| crystal | space group | case | theory | remark | result |
|---|---|---|---|---|---|
| Nb₅Mo | P4/mmm, No. 123 | - | AM05 | - | average DOS within approximately ±0.2 eV of the Fermi level 1.137 states/eV per atom |
| Ru₅Ga | Cmmm, No. 65 | - | N12 | - | formation energy per atom 0.01 eV atom⁻¹ |
| RbIn2BiI6 | R3 | - | PBEsol | - | formation energy per atom -0.80 eV atom⁻¹ |
| SrAg₂Ga | R3̄m, No. 166 | - | HISS | - | calculated bandgap 0.00 eV |
| TaTiN₂ | P6̄2m, No. 189 | - | r2SCAN | - | volume per atom 10.2 Å³/atom |
| ordered In₀.₅Ga₀.₅S₀.₅Se₀.₅ | R3m, No. 160 | (0001) plane strained biaxially by -3% | HSE06+D3(BJ) | - | calculated direct gap E_g,dir 2.048 eV |
| Y₃CdAl₃Ge₂ | P6̄2m, No. 189 | - | PBEsol | - | volume per atom 20.4 Å³/atom |
| gamma′-Ni₃Al | - | (001) plane strained biaxially by +0.8% | PBEsol | without LO-TO splitting | highest Γ-point phonon frequency 342 cm^-1 |